With DFT (r2SCAN), we obtain for RbCdIrBr4Cl2 (C2) (+2.4% biaxial strain in the (100) plane) a longest Rb–neighbour distance in the first coordination sphere of 3.640 Å and a lattice strain perpendicular to the (100) planes of -2.324 %.
With DFT (r2SCAN), we obtain for RbLi2BiBr3Cl3 (#1) (+1% (100) biaxial strain) a longest Rb–neighbour distance in the first coordination sphere of 3.609 Å and a lattice strain perpendicular to the (100) planes of -0.715 %.
Calculations on CsRb3H4Se4 (#1) (-2% axial strain in the [100] direction) with DFT (r2SCAN) yield a longest Rb–neighbour distance in the first coordination sphere of 3.875 Å and a mean transverse normal strain of 0.265 %.
Calculations on Rb3K3Hg3Te2Se (#44) (at p = 3 GPa) with DFT (r2SCAN) yield a longest Rb–neighbour distance in the first coordination sphere of 4.314 Å and a (V − V_0)/V_0 of -12.24 %.
With DFT (r2SCAN), we obtain for Rb4AlGa3Si2Ge2 (Imm2) (+1.6% uniaxial strain along [001]) a longest Rb–neighbour distance in the first coordination sphere of 4.298 Å and a mean transverse normal strain of -0.244 %.
Calculations on RbAg2AuS2 (#12) (+0.8% (010) biaxial strain) with DFT (r2SCAN) yield a longest Rb–neighbour distance in the first coordination sphere of 4.192 Å.
With hybrid DFT (HSE06), we obtain for CsRbTe2 (#26) (-1% (001) biaxial strain) a longest Rb–neighbour distance in the first coordination sphere of 4.247 Å.
Calculations on RbKS5 (#8) (at p = 4.5 GPa) with DFT (r2SCAN) yield a longest Rb–neighbour distance in the first coordination sphere of 3.421 Å and a (V − V_0)/V_0 of -22.77 %.
Calculations on RbSc2Cl7 (#65) (+3% (001) biaxial strain) with DFT (r2SCAN) yield a longest Rb–neighbour distance in the first coordination sphere of 3.527 Å and a lattice strain perpendicular to the (001) planes of -0.827 %.
Calculations on Rb2SrCd2S4 (#12) (-2% (001) biaxial strain) with DFT (r2SCAN) yield a longest Rb–neighbour distance in the first coordination sphere of 4.181 Å and a lattice strain perpendicular to the (001) planes of 1.111 %.
With DFT (r2SCAN), we obtain for RbSnInBr4Cl2 (#5) (-2.4% (001) biaxial strain) a longest Rb–neighbour distance in the first coordination sphere of 3.498 Å and a lattice strain perpendicular to the (001) planes of 3.844 %.
With DFT (r2SCAN), we obtain for CsRb2InBr4 (#10) (+3.6% axial strain in the [010] direction) a longest Rb–neighbour distance in the first coordination sphere of 3.543 Å and a mean transverse normal strain of -1.363 %.
With DFT (r2SCAN), we obtain for Rb2CuAgZn2Se4 (C2/m) (-2.4% uniaxial strain along [100]) a longest Rb–neighbour distance in the first coordination sphere of 4.506 Å and a mean transverse normal strain of 0.721 %.